compound	case	functional	remark	H − H(separated reactants) at 298 K [kJ/mol]
post-reactive complex for ZrCl4 + AlI3 → ZrCl3I + AlClI2 (ligand exchange, gas phase)	singlet	ωB97M-V//ωB97X-D3(BJ)	not checked against measurements	-87.0
reactant complex of the gas-phase reaction MoO2Br2 + B(OH)(OSiH3)2 → MoO2(OB(OSiH3)2)Br + HBr	singlet; second reactant: a molecular model of boron's hydroxyl; surface modeled: silica	PBE0-D3(BJ)//ωB97X-D3(BJ)	not checked against measurements	-26.1
the product complex of the gas-phase silylation InCp + SiH4 → In(SiH3) + CpH	singlet	r2SCAN-D4//ωB97X-D3(BJ)	not checked against measurements	117.6
the reactant complex of the gas-phase oxidative addition Pt(CH3)2 + SiH2Cl2 → Pt(SiH2Cl)(CH3)2Cl	singlet	r2SCAN-D4//ωB97X-D3(BJ)	not checked against measurements	-108.3
reactant complex of the gas-phase reaction HfCpCl3 + SiF(OH)(OSiH3)2 → Hf(OSiF(OSiH3)2)Cl3 + CpH	singlet; second reactant: a molecular model of a silanol beside a fluoride; surface modeled: silica	ωB97M-V//ωB97X-D3(BJ)	not checked against measurements	-60.7
product complex of the gas-phase reaction Zr(N(CH3)2)4 + HOSiH2OSiH2OH → Zr(OSiH2OSiH2OH)(N(CH3)2)3 + HN(CH3)2	singlet; second reactant: a molecular model of a pair of neighbouring silanols; surface modeled: silica	r2SCAN-D4//ωB97X-D3(BJ)	not checked against measurements	-193.8
reactant complex of the gas-phase abstraction Ru(C2H5)Cp(CO)2 + CH3 → Ru(CH3CH)Cp(CO)2 + CH4	doublet	PBE0-D3(BJ)//ωB97X-D3(BJ)	not checked against measurements	-3.2
reaction intermediate of TaI5 + BH3 → TaHI4 + BH2I (ligand exchange, gas phase)	singlet, with both the old and the new bonds	PBE0-D3(BJ)//ωB97X-D3(BJ)	not checked against measurements	-95.0